At the r2SCAN level, the (001) surface of Y4RhNi (C2/c) (10.1 Å film) shows a density of electronic states g(E) within roughly 0.2 eV on either side of the Fermi level of 0.875 states/eV per atom.
According to r2SCAN, Pd$_{3}$AuBi$_{6}$Sb$_{2}$ (0001) (#148) (film 4.0 angstroms in thickness) (remark: doubtful: the cells may differ in a second way, such as a distortion that only some of them made, so their differences needn't come from the stated change) has a density of electronic states g(E) within roughly 0.2 eV on either side of the Fermi level of 0.425 states/eV per atom.
According to HSE06, Mg$_{2}$Zr$_{2}$Ti (110) (#139) (film 6.4 angstroms in thickness) has a density of electronic states g(E) within roughly 0.2 eV on either side of the Fermi level of 0.918 states/eV per atom.
At the r2SCAN+SOC level, LaScC (010) (#59) (film 9.2 angstroms in thickness) shows a density of electronic states g(E) within roughly 0.2 eV on either side of the Fermi level of 0.800 states/eV per atom.